First-principles data

crystal, symmetry, functional, result
Tl4BiF7, C2/m, r2SCAN+rVV10 shifted to the HSE06 gap, refractive index extrapolated to infinite wavelength 1.95; ε∞ 3.80; RI at 589 nm 2.02; long-wavelength Δn 0.123; Δn(589 nm) 0.159; Abbe no. 18
Cs2TlVF6, No. 166, r2SCAN+U, bulk elastic modulus 41 GPa
TlLaSe2, No. 166, r2SCAN with spin–orbit coupling, valence-band spin splitting 0.00 meV; spin-splitting parameter α of the valence band 0.00 eV Å; spin-orbit-induced spin splitting in the conduction band 0.00 meV; spin-splitting parameter α of the conduction band 0.00 eV Å
La2CdB10O19, No. 5, r2SCAN, calculated Eg 5.36 eV